Calculations on a Ga atom (bonded to 4 O; 3.22 Å from the defect) at an O vacancy holding one H (charge +1; as H on metal; the missing O was bonded to 1 In, 1 Ga and 1 Zn; nearest metals Ga at 1.8 Å, Zn at 1.9 Å, In at 2.2 Å, Zn at 3.2 Å and Ga at 3.2 Å) in melt-quenched amorphous InGaZnO$_4$ (quench rate 270 K/ps) with LAK on r²SCAN geometries (remark: such values missed their lab check; a learned potential made the glass) yield a quadrupole coupling C_Q of ⁷¹Ga of -12.2 MHz. Calculations on the etch step (*O)2SiF2 + H2O(g) + H2O(g) → (*O)SiF2(OH) + *OH + H2O(g) (H2O breaking the Si-O back bond, with a second H2O as the proton's relay; once the site has reacted with 1 HF) on α-cristobalite SiO$_2$(101) surface with 4.9 single silanols/nm² (lateral cell size: 1.63 nm²) with r²SCAN+rVV10 yield a zero-point correction to the co-adsorption energy of both molecules before reaction of 0.22 eV and a zero-point correction to the reaction energy (from the separated reactants to the separated products) of 0.09 eV. Calculations on a free-standing HfO$_2$ slab (parent phase: monoclinic P21/c, orientation: (011), cation layers: 16) (clean slab) with PBEsol on r²SCAN+rVV10 geometries (remark: not checked against measurements) yield a surface energy (mean of both faces) of 1.63 J/m², an energy relative to the bulk monoclinic (P21/c) phase of 237.6 meV per cation and a magnitude of the difference between its faces' vacuum levels of 0.01 eV. With rev-vdW-DF2, we obtain for the formation of Mo(CH$_3$NCH$_2$)(N(CH$_3$)$_2$)3* and H* from Mo(N(CH$_3$)$_2$)4* on the (110) surface of Mo with Si preadsorbed at an areal density of 14.3 nm⁻² (periodic surface cell of 1.75 square nanometres) (remark: this method missed its lab check on clean surfaces' barriers) an energy of the transition state relative to the gas-phase reactant of -0.74 eV. Calculations on vanadium at an interstitial site in Si (charge +2, spin 3/2, about Td symmetry, nucleus: Si with 4 Si at 2.36 to 2.42 Å and 1 V at 2.76 Å, 2.76 Å from the atom with the most spin, mean of 6 alike) with DFT-HSE06 (remark: the isotropic part lacks core polarization) yield a principal ²⁹Si hyperfine value (smallest in size) of 2.40 MHz, a principal ²⁹Si hyperfine value (middle in size) of 3.21 MHz and a principal ²⁹Si hyperfine value (largest in size) of -6.07 MHz. With a mean-field microkinetic model on rev-vdW-DF2 (worse than guessing on published processes), we obtain for thermal ALD of ruthenium films on Ru(10$\bar{1}$5) from the trimethylenemethane complex Ru(tmm)(CO)$_3$ with H$_2$ as the second reactant (doses: 10 Pa for 2 s then 100 Pa for 10 s, with 5 s purges, tmm: trimethylenemethane) (remark: this model missed its lab check; every site acts as a step edge in the model; the precursor already loosens a ligand as it lands; the model has no sink for the precursor's carbon, so any that stays limits growth; self-limited growth, with solid C favoured) a net Ru growth per cycle (200 °C) of 0.27 atoms/nm², a net Ru growth per cycle (300 °C) of 0.48 atoms/nm² and a net Ru growth per cycle (400 °C) of 0.33 atoms/nm².